HfVF₆ (hafnium vanadium fluoride) (space group R3̄, #148) by r2SCAN+U → magnetic moment per atom 0.0 μB/atom
intermetallic K₂ZnBi₂ (space group Ibam, #72) by r2SCAN+rVV10 → magnetic moment per atom 0.0 μB/atom
scandium orthoarsenate (space group P2/c, #13) by PBE → magnetic moment per atom 0.0 μB/atom
Hf₄As₃Te₂ (space group R3m, #160) by r2SCAN+rVV10 → magnetic moment per atom 0.0 μB/atom